First-principles data

compound	symmetry	case	theory	remark	result
reaction Me-amd* → CH3NC(CH3)NCH2* + H* on Ru(0001)	-	Me-amd: N,N'-dimethylacetamidinate	rev-vdW-DF2	not checked against measurements	reaction energy with each species adsorbed separately -0.42 eV
Si	-	complex of interstitial C and a substitutional Ge atom, charge -1, spin 1/2, about Cs symmetry, nucleus: Si with 1 C at 1.76 Å and 2 Si at 2.28 Å, with the most spin	PBEsol on HSE06 geometries	the isotropic part lacks core polarization	isotropic part of the ²⁹Si hyperfine tensor -81.9 MHz; axial spin-dipolar term b of the ²⁹Si A-tensor (A∥ = a_iso + 2b) -30.2 MHz
dehydrated a-SiO₂ surface carrying free OH groups (1.4 per nm²) alongside strained, exposed Si atoms	-	O atom (in C4H8O; bonded to C, and to Si of the surface) of reacted butanal (inserted into a surface Si-O bond), surface concentration Γ = 0.69 nm⁻²	PBEsol ΔSCF on r²SCAN+rVV10 geometries	its lab check passed, but had no case like this; one small patch, and a learned potential made the glass; the surface is metastable, as it has a lower form; other products may be lower	O 1s BE (vs. E_vac of the adsorbate-free surface, one-point calibration to experiment) 538.09 eV; binding energy offset of the oxygen 1s photoemission peak from the substrate's own peak -0.08 eV
single gas-phase pair of neutral As and Zr atoms	-	lowest state identified, negative values mean the zirconium end is negative	scalar-relativistic r²SCAN	-	dipole moment function μ(R) at R = 1.3 Å 1.65 D; dipole moment function μ(R) at R = 1.4 Å -0.75 D; dipole moment function μ(R) at R = 1.5 Å 0.22 D; dipole moment function μ(R) at R = 1.6 Å 1.02 D; dipole moment function μ(R) at R = 1.8 Å 3.21 D; dipole moment function μ(R) at R = 2 Å 4.31 D
elementary step AlHF₂* + * → AlF₂* + H* on Al₃Ti(110) with Al termination	-	-	rev-vdW-DF2	-	Al-H bond length in the transition state (breaking bond) 1.92 angstrom; TS imaginary mode frequency with a frozen slab (absolute value) 283 cm^-1; transition-state net Bader charge of the adsorbate -1.07 e; zero-point vibrational energy correction to the forward reaction barrier -0.05 eV
SiHOC(CH3)(CHC(CH3)(O)) adsorbed on Rh(111)	-	-	r²SCAN+rVV10//rev-vdW-DF2	the same calculation in rev-vdW-DF2 missed its lab check; the slab's lower magnetic state isn't used	formation energy referenced to gas-phase CH₄, H₂O, SiH₄ and H₂ 2.10 eV
3R-MoS₂	-	Mo-site Ga	DD-RSH-CAM	a charge may not be stable; this method missed its lab check	(2-/3-) triple acceptor level above the valence band 1.23 eV; (2-/3-) triple acceptor level below the conduction band 0.15 eV
glassy InGaZnO₄	-	H atom (neighbours Zn at 1.76 Å (which has 4 O); nearest O at 2.40 and 2.43 Å) with the most spin in its sphere at interstitial H (charge 0; as H on metal; nearest metals Zn at 1.8 Å, Zn at 2.4 Å, Ga at 2.4 Å, In at 2.5 Å and In at 2.9 Å)	r²SCAN	a learned potential made the glass; this form is never the stable one in HSE06	integrated s spin density within the atom's PAW sphere 0.240 electrons
Zr₃Cu₂Zn	Fd-3m, No. 227	r2SCAN-relaxed structure	LAK + Boltzmann transport with a constant mean free path	not checked against measurements	relative resistivity change in a transverse magnetic field (orbital effect, averaged over three axes, B times mean free path of 100 T nm) 6.1 %; relative resistivity change in a transverse magnetic field (orbital effect, averaged over three axes, B times mean free path of 1000 T nm) 120 %; longitudinal orbital magnetoresistance Δρ/ρ at Bℓ = 100 T nm, averaged over three axes 2.8 %; longitudinal orbital magnetoresistance Δρ/ρ at Bℓ = 1000 T nm, averaged over three axes 25 %
a-In-Zn-O (cation ratio In:Zn = 1:1)	-	O atom (of a hydroxyl; neighbours In at 2.12 Å (which has 5 O), In at 2.16 Å (5 O), Zn at 2.46 Å (5 O); H at 1.040 Å; 1.04 Å from the defect) at interstitial H (charge +1; as a hydroxyl; nearest metals Zn at 2.4 Å, In at 2.5 Å, Zn at 2.6 Å, In at 2.7 Å and Zn at 2.7 Å), 1 eV smearing, energy calibration from the experimental ZnO peak position	r²SCAN with half a core hole	not checked against measurements; a learned potential made the glass; includes a lasting rearrangement of the glass	O K-edge XAS peak cross-section (1st of 4 peaks) 0.68 Mb; σ_abs at O K-edge peak 2 of 4 0.72 Mb; O K-edge NEXAFS cross section at the 3rd of 4 maxima 1.44 Mb; O K-edge NEXAFS peak height (absolute cross section, 4th of 4 peaks) 0.52 Mb
reaction 3 IrCl(CO)3(g) + 13/2 SiH3N(CH3)2(g) → Ir3Si5(s) + 13/2 CH3NCH2(g) + 3/2 SiCl2(g) + 9 CO(g) + 13 H2(g)	-	-	ωB97M(2) with measured sublimation enthalpies and rev-vdW-DF2's formation energy of the solid	the same calculation in ωB97M-V missed its lab check	reaction enthalpy ΔH at T = 298 K 8.81 eV
single gas-phase pair of neutral Ru and In atoms	-	lowest potential curve found, separated-atom asymptote set to zero	scalar-relativistic LDA	not checked against measurements	E_int at R = 0.8 Å 586.8 eV; E_int at R = 0.9 Å 359.3 eV; E_int at R = 1 Å 229.0 eV; E_int at R = 1.1 Å 148.4 eV; E_int at R = 1.2 Å 96.19 eV; E_int at R = 1.3 Å 62.01 eV
O vacancy in a TaC(001)/monoclinic HfO₂(001)/TaC(001) stack	-	2.1 Å from the outermost electrode layer at interface 1, site with 2 Hf + 1 Ta nearest neighbours, areal density 7.5×10¹³ cm⁻²	LAK	one site in one model; includes another atom's leaving its site	defect-induced gain in Bader electrons of the electrode 0.68
W (110), bare	-	butyltrihydroxysilane adsorbed, 1.13 nm² supercell	RPBE//r²SCAN+rVV10	not checked against measurements; the adsorbed molecule has a nearly broken bond	adsorption energy of the intact molecule, negative when bound -0.03 eV
amorphous In-Ga-Zn oxide (In:Ga:Zn = 2:1:1)	-	In atom (bonded to 6 O; to 5 O without the defect; 3.80 Å from the defect) at interstitial H (charge -1; as H on metal; nearest metals In at 1.7 Å, In at 2.1 Å, Zn at 2.5 Å, In at 3.2 Å and In at 3.4 Å)	LAK on r²SCAN geometries	such values missed their lab check, which had only other elements; a learned potential made the glass; usually not the lowest form at this charge; includes a lasting rearrangement of the glass; the sign means little, as η is near 1	C_Q (e²qQ/h) of ¹¹⁵In 189 MHz
gas-phase dissociative electron attachment e⁻ + Hf(NMe2)2(OH) → Hf(NMe2)(OH)⁻ + NMe2	-	-	ωB97M-V//ωB97X-D3(BJ)	not checked against measurements	thermodynamic threshold energy at 0 K 3.58 eV